Computed values

Formula  Space group  System  Functional  Remark  Result
alpha-Al2O3  R-3c  C on Al's site next to a vacancy of O, net spin 0 μB at charge +1 and 1 μB at charge 0, in a metastable form at charge +1  DD-r2SCAN  it has rearranged away from the named sites; one charge is never the lowest (negative U); such values missed their lab check  PL FWHM (0 K, electron capture, initial charge +1) 0.89 eV; PL FWHM (0 K, hole capture, initial charge 0) 0.87 eV
t-Hf0.5Zr0.5O2 (100) slab in vacuum (P42/nmc, 8 cation layers)  -  indexed on a 3.6 × 3.6 × 5.2 Å cell, Hf and Zr in alternate planes, with 3 × (O added as a peroxide) on each face per 37 Å² cell  r2SCAN+rVV10  not checked against measurements; it may have no barrier to the lower form; only metastable  mean M–(μ_3-O) bond distance on the face with the lower vacuum energy level 2.07 Å; mean Bader partial charge of O with cation coordination number 3 at the lower-vacuum-level termination -1.28 e; mean bond length of peroxide O bound to 1 cation (at the face with the lower vacuum level) 2.02 Å; mean Bader charge of peroxide O bound to 1 cation (at the face with the lower vacuum level) -0.55 e; mean bond length of peroxide O bound to 2 cations (at the face with the lower vacuum level) 2.20 Å; mean Bader charge of peroxide O bound to 2 cations (at the face with the lower vacuum level) -0.66 e
HfO2  Pca21  W on Hf's site, net spin 0 μB at charge -4 and 1 μB at charge -5  DD-r2SCAN  one charge is never the lowest (negative U); an unsure charge correction; such values missed their lab check  Franck–Condon energy E_FC in final charge state -4, from the ground-state geometry of initial charge state -5 1.05 eV; Huang-Rhys parameter for charge state -4, from the relaxed geometry of charge state -5 34; 1D effective phonon energy ħΩ, charge -4, -4/-5 CCD 25 meV; Franck–Condon energy E_FC in final charge state -5, from the ground-state geometry of initial charge state -4 0.93 eV; Huang-Rhys parameter for charge state -5, from the relaxed geometry of charge state -4 30; 1D effective phonon energy ħΩ, charge -5, -4/-5 CCD 24 meV
complex formation step C3H4N2 + [Bi(C3H4N2)(H2O)7]³⁺ ⇌ [Bi(C3H4N2)2(H2O)6]³⁺ + H2O in aqueous medium  -  ligand, in any protonation state: pyrazole  r2SCAN-D4/SMD//B3LYP-D4 with 12 explicit outer waters  the same calculation in ωB97M-V/SMD missed its lab check; the method's mean absolute error on like measurements is 2.9 log units  log10 of the stability constant at 25 °C 1.1
subsurface C_i beneath Al/Ru-terminated RuAl(110)  -  1.3 C atoms/nm², most stable site up to 2.15 Å deep  rev-vdW-DF2  -  C z-coordinate relative to the top atoms of the clean slab (positive towards vacuum) -0.86 Å; nearest-neighbor C–Ru distance 2.00 Å; nearest-neighbor C–Al distance 2.01 Å; Bader effective charge of C -1.41 e
dissociation step *SiH3SiHSiH3 → *SiH3SiH + *SiH3 on the (0001) facet of Ti5Si3 terminated by both Si and Ti  -  -  RPBE//rev-vdW-DF2  the program warned about an electronic state; the barrier may be far too high, as the top wasn't joined to the reactant; no saddle, as the path falls straight to the products  peak energy of the proposed reaction pathway with respect to the adsorbed reactant 0.55 eV
amorphous 1:2:1 indium-gallium-zinc oxide  -  Ga atom (bonded to 4 O at 1.82 to 1.90 Å) (the higher in coupling of 2 such), defect-free, quenched sample 6  r2SCAN meta-GGA  such values missed their lab check; a learned potential made the glass  ⁷¹Ga quadrupole coupling C_Q (eQV_zz/h) 16.3 MHz; η (EFG) 0.89
aqueous cleavage of the Si-N bond of Si(OSi(OH)3)(OH)2-NHSiH3 (a cluster model of nitride with silica on it) by H2PO4⁻  -  3 further explicit waters, etchant at 1 mol/L, associative path  ωB97M-V/SMD//B3LYP-D4  this method missed its lab check  ΔG of the reactant complex vs. separated reactants (25 °C) -8.7 kJ mol⁻¹; free energy of the Si–O bond-forming transition state TS1 relative to the isolated reactants at 25 °C 38.0 kJ mol⁻¹; ΔG(INT) vs. separated reactants (adduct, 25 °C) -13.1 kJ mol⁻¹; Gibbs free energy of TS2 (Si–N bond cleavage) relative to the separated reactants at 25 °C -2.2 kJ mol⁻¹; Gibbs free energy of the product complex relative to the separated reactants at 25 °C -42.6 kJ mol⁻¹
wurtzite AlN  -  Ca(Al)–Vac(Al) center, net spin 1 μB at charge -1 and 2 μB at charge -2, in a metastable form at charge -2  r2SCAN meta-GGA  the spin is unsure; a lower electronic state was found; the pair isn't bound at some charges; such barriers missed their lab check, and real ones can be far lower  Marcus barrier for electron capture in charge state -1 0.00 eV; Marcus hole-capture barrier, q = -2 1.17 eV
InP  F-43m  P vacancy in the core of a perfect screw dislocation, Burgers vector 1/2⟨110⟩, line along ⟨110⟩, core structure: glide set, reconstructed with a double period, one defect per 16.7 Å of line  r2SCAN meta-GGA  -  core-centre distance of the minimum-energy site, charge +1 0.6 Å; excess Voronoi volume of its most stable site in the clean dislocation core, for charge state +1 -3.9 %
c-BAs  -  H(i), charge +1, Cs symmetry, atom: the defect's H, with 1 B and 1 As as neighbours  r2SCAN meta-GGA  -  B-H-As angle 151 deg
bixbyite In2O3  -  Ga(In)–N(O) center, charge +2, spin 1/2, on the In site with 6 O at a mean 2.19 Å, about C1 symmetry, nucleus: N with 1 O at 1.36 Å, 1 Ga at 1.92 Å and 1 In at 2.54 Å, part of the defect and with the most spin  PBEsol on HSE06 geometries  -  isotropic hyperfine parameter A_iso of ¹⁴N 19.9 MHz; dipolar hyperfine coupling T of ¹⁴N (A∥ = A_iso + 2T) 31.5 MHz; ¹⁴N nuclear quadrupole coupling constant -4.47 MHz; Voronoi spin population of the atom 0.642 electrons